DFT results

monoclinic HfO₂ (space group P2₁/c), Cd at the Hf position, charge -1, spin 1/2, about C1 symmetry, nucleus: Hf with 7 O at 2.08 to 2.16 Å, 2.08 Å from the atom with the most spin | HSE06 (remark: this charge is never the stable one) | net spin within the atom's Voronoi cell -0.016 electrons | PAW-sphere s spin population of the atom -0.001 electrons | integrated p spin density inside the atomic PAW sphere -0.001 electrons | d-orbital spin population in the atom's PAW sphere -0.016 electrons
4H-SiC (space group P6₃mc), defect pair of a Si-on-C antisite and a C-on-Si antisite, 4H polytype, charge +1, spin 1/2, on the hexagonal site of C and the quasi-cubic site of Si, about Cs symmetry, nucleus: Si with 3 C at 1.85 to 1.87 Å and 1 Si at 2.26 Å, 2.26 Å from the atom with the most spin, mean of 2 alike | PBEsol on HSE06 geometries | net spin within the atom's Voronoi cell 0.081 electrons